First-principles data

compound; space group; method; mean atomic volume [A^3/atom]
RuScTcZr; #216; PBEsol; 16.5